r²SCAN predicts that Au2Np [P6/mmm] has a theoretical density of 15.50 g/cm^3, an E_compound − E_competing phases of -51 meV atom⁻¹, a crystal binding energy relative to isolated atoms of 4.39 eV per atom and a total DOS at the Fermi energy of 0.77 per eV per atom.
Our DFT code (r2SCAN) gives magnesium-doped GaN with a dopant concentration of 10^18 cm⁻³, grown at 1050 °C and anion share 1 a Fermi level position at 300 K of 0.171 eV and an acceptor level above the valence band maximum of 0.218 eV.
r²SCAN gives Li4Si2S3 [P-3m1] a magnetization M of 0.00 μ_B/atom.
r²SCAN predicts that CN|Ge4|Br at −0.5% strain with 20×10¹² electrons per cm² has a Stark shift of the band gap of -79 meV.
r2SCAN, against HSE06's band edges predicts that Li on Be's site in ZnBeS2 [P-4m2] has a deepest defect energy level (above the VBM or below the CBM, whichever is closer) of 0.32 eV and an acceptor transition level of the dopant relative to the valence-band maximum of 0.32 eV.
r²SCAN predicts that Pt5Ba(21-31) [P6/mmm] has an E_surf of 1.51 J m⁻².
Our DFT code (LDA) predicts that Sn in Si(001) under −1% strain exposed to F at Δμ_F = −0.27 eV has an E_surf of 0.946 J m⁻², a clearing chemical potential of -0.700 eV, a chemical-potential margin to the nearest phase boundary of 0.047 eV and a ΔE_seg of -0.0950 eV.
r2SCAN+rVV10 predicts that SrLiBr3 [Pnma] has a magnetization M of 0.00 μ_B/atom.
r²SCAN predicts that WIrBiO6 [Pna2_1] has an atomic volume of 12.6 Å^3/atom.
r²SCAN predicts that BaCl2·H2O [Pnma] has a magnetization M of 0.00 μ_B/atom.
r2SCAN+rVV10 gives FeB-type PtY a theoretical density of 10.82 g/cm^3, an E_compound − E_competing phases of -93 meV atom⁻¹, a crystal binding energy relative to isolated atoms of 6.55 eV per atom and a total DOS at the Fermi energy of 0.56 per eV per atom.
VASP (PBEsol) predicts that GaAs grown in a hydrogen ambient (10^−1 bar, 600 °C, anion share 0.5) with Zn at a doping level of 10^16.6 cm⁻³ and given a post-growth anneal at 450 °C (remark: an upper limit) has a log₁₀ of the concentration of compensating charges in cm⁻³ of 12.
r²SCAN gives Bi4Na3Te8(0001) [P-3m1] an electron work function of 5.77 eV.
r2SCAN+rVV10 predicts that LaCO [C2/m] has a theoretical density of 5.43 g/cm^3, an E_compound − E_competing phases of 49 meV atom⁻¹ and a crystal binding energy relative to isolated atoms of 7.08 eV per atom.
r²SCAN predicts that NdMgNi2 [Pmma] has a theoretical density of 6.35 g/cm^3, an E_compound − E_competing phases of 25 meV atom⁻¹ and a total DOS at the Fermi energy of 0.76 per eV per atom.
r2SCAN+rVV10 gives TiLiNaF6 [P312] a magnetization M of 0.00 μ_B/atom.
DD-r2SCANH with spin-orbit coupling gives Ruddlesden–Popper PbCs2Br4 an excess of the smallest direct bandgap over the fundamental bandgap at the DD-r2SCANH level of 0.00 eV.
r²SCAN predicts that Ta6AsSe3 [P2_1/m] has a theoretical density of 12.53 g/cm^3, a crystal binding energy relative to isolated atoms of 6.29 eV per atom and a total DOS at the Fermi energy of 0.49 per eV per atom.
r²SCAN gives Na3LiMo2O8 [P4332] a theoretical density of 3.71 g/cm^3, an E_compound − E_competing phases of 14 meV atom⁻¹ and a crystal binding energy relative to isolated atoms of 5.02 eV per atom.
VASP (LDA) predicts that Sn knocked out of GaSb at −1% strain has a displacement threshold Td of 8.95 eV, an activation energy Ea for return to the lattice site of 0.736 eV and a ΔV_rel of the defect pair of -13.7 Å3.
r²SCAN predicts that Hf3Be4H [Imm2] has an atomic volume of 12.8 Å^3/atom.
r²SCAN gives PtBa2(0001) [R-3m] an electron work function of 2.51 eV.
r²SCAN predicts that Al8Cu4NbH [I4mm] (spin-paired calculation) has a heat of formation of -0.12 eV per atom.
r²SCAN predicts that ScRe2BC [Cmcm] has a magnetization M of 0.00 μ_B/atom.